Computed values

Q: What does RPBE give for the Cr-doped (112̄3)[11̄00] symmetric tilt GB in hcp Ru (one solute atom per 0.83 nm²) (remark: the same calculation in r2SCAN missed its lab check)?
A: The segregation energy from a substitutional site in bulk Ru (negative if bound) (most stable site) is -0.12 eV.

Q: What does PBEsol on HSE06 geometries give for a Si vacancy with added 2 H (charge 0; 3.4 Å into the Si from the interface; nearest its centre are H at 1.0 Å, H at 1.1 Å and Si at 2.4 Å) in a stack of SiO2 on Si(001) (model 3) (remark: atoms' shifts narrowly missed their lab check; one small model of the interface)?
A: The initial-state Si 2p binding-energy shift caused by the defect (one atom 3.6 Å from the defect's centre, the higher in value of 2 sorts there) is 0.36 eV, the initial-state Si 2p binding-energy shift caused by the defect (one atom 3.7 Å from the defect's centre) is -0.09 eV, the initial-state Si 2p binding-energy shift caused by the defect (one atom 3.8 Å from the defect's centre, the lower in value of 2 sorts there) is -0.16 eV, the initial-state Si 2p binding-energy shift caused by the defect (one atom 3.8 Å from the defect's centre, the higher in value of 2 sorts there) is -0.01 eV, the initial-state O 1s binding-energy shift caused by the defect (one atom 3.8 Å from the defect's centre) is -0.01 eV and the initial-state Si 2p binding-energy shift caused by the defect (one atom 4.0 Å from the defect's centre) is -0.09 eV.

Q: What does harmonic transition-state theory on rev-vdW-DF2 give for the reaction CH2NH2* → CH2* + NH2* on Al-terminated NiAl(100) (remark: this method missed its lab check on barriers)?
A: The log10 of the forward rate constant in s⁻¹ (200 °C) is 1.4, the log10 of the forward rate constant in s⁻¹ (300 °C) is 3.7, the log10 of the forward rate constant in s⁻¹ (400 °C) is 5.3 and the log10 of the backward rate constant in s⁻¹ (300 °C, per site at unit coverages) is -7.7.

Task: estimate the HSE result for Si on the C site adjacent to an O interstitial defect in 4H-silicon carbide (on the hexagonal site of C, net spin 1 μB at charge -1 and 0 μB at charge -2) (remark: one charge is never the lowest (negative U); such values missed their lab check).
Answer: relaxation energy (charge -1, from the geometry of charge -2) 0.75 eV, Huang Rhys factor (charge -1, from the geometry of charge -2) 16, effective phonon energy (charge -1, along the -1/-2 configuration coordinate) 44 meV, relaxation energy (charge -2, from the geometry of charge -1) 0.74 eV, Huang Rhys factor (charge -2, from the geometry of charge -1) 15 and effective phonon energy (charge -2, along the -1/-2 configuration coordinate) 44 meV

Task: estimate the HSE06 on r²SCAN geometries result for an O atom (bonded to 2 In and 2 Zn; 3.94 Å from the defect) at an O vacancy holding two H (charge +2; as one H on metal and a hydroxyl; the missing O was bonded to 2 In, 1 Ga and 1 Zn; nearest metals In at 2.2 Å, Zn at 2.2 Å, In at 2.3 Å, Ga at 2.3 Å and In at 3.4 Å) in amorphous phase of In-Ga-Zn-O with 5:1:3 cation stoichiometry (remark: such values missed their lab check; a learned potential made the glass).
Answer: quadrupole coupling C_Q of ¹⁷O -2.22 MHz

Task: estimate the DD-PBE0 on HSE06 geometries result for a substitutional Tc impurity at the Ge site in rutile germania (charge +2, spin 1/2, about D2h symmetry, nucleus: Ge with 6 O at 1.85 to 1.99 Å, 3.5 Å from the atom with the most spin, mean of 4 alike) (remark: the sign means little, as η is near 1).
Answer: quadrupole coupling eQVzz/h of ⁷³Ge -21.6 MHz

Q: What does r²SCAN give for Pt diffusion via vacancies in AlTi₂C (P6₃/mmc) (on Al's site, paired with a vacancy of Al)?
A: The magnetic moment of Pt (at the transition state) is 0 μB, the relaxation volume (at the transition state) is 0.1 Å³, the shortest Pt-Al distance (at the transition state) is 2.52 Å and the shortest Pt-Ti distance (at the transition state) is 2.74 Å.

Q: What does r²SCAN give for an O atom (bonded to 2 Ga and 1 Zn; 3.18 Å from the defect) at an O vacancy holding one H (charge +1; as H on metal; the missing O was bonded to 1 Ga and 3 Zn; nearest metals Zn at 1.7 Å, Zn at 2.0 Å, Ga at 2.1 Å, Zn at 2.9 Å and Ga at 3.4 Å) in amorphous gallium zinc oxide with an atomic Ga:Zn ratio of 1:1 (remark: such values missed their lab check; a learned potential made the glass)?
A: The quadrupole coupling C_Q of ¹⁷O is 5.37 MHz and the field-gradient asymmetry η is 0.85.

Q: What does HSE give for a substitutional Ni impurity at the Mg site in Zn₃MgSe₄ (P4̄3m) (an ordered alloy) (remark: this method missed its lab check on levels)?
A: The emission width at 300 K (hole capture at charge -1) is 0.27 eV.

Task: estimate the PBEsol on HSE06 geometries result for a substitutional Y impurity at the La site adjacent to an O monovacancy in hexagonal lanthana (P3̄m1) (charge +1, spin 1/2, on the O site with 6 La at a mean 2.73 Å, about Cs symmetry, nucleus: O with 1 Y at 2.26 Å and 3 La at 2.37 to 2.50 Å, 3.65 Å from the atom with the most spin, mean of 2 alike).
Answer: isotropic ¹⁷O hyperfine coupling a -4.84 MHz, axial ¹⁷O hyperfine coupling b (A∥ = a + 2b) -1.14 MHz, quadrupole coupling eQVzz/h of ¹⁷O -0.80 MHz and net spin on the atom (in its Voronoi cell) 0.041 electrons

Q: What does r²SCAN give for InGaZnO4 (R3m) with La on 6.25% of the Ga sites (7.7×10²⁰ cm⁻³) (crystal with Ga and Zn in separate layers, periodic array of neutral dopants, at the undoped r2SCAN lattice, no spin-orbit coupling) (remark: not checked against measurements)?
A: The number of free carriers per dopant in the host's bands is 0.00.

Q: What does rev-vdW-DF2 on r²SCAN+rVV10 geometries give for one Ne atom in amorphous HfAl2O5 (at one cell's bottleneck, in a ring of 4 Al, 1 Hf and 5 O atoms, centred 1.87 Å from the nearest atom of the undisturbed glass, closest contact Ne to O 2.19 Å) (remark: not checked against measurements; a learned potential made the glass; the top is approximate, as no saddle converged)?
A: The barrier to permeation (highest point of the easiest path through the glass, relative to the free gas) is 2.07 eV and the barrier to diffusion (highest point of the easiest path through the glass, relative to the lowest site) is 1.13 eV.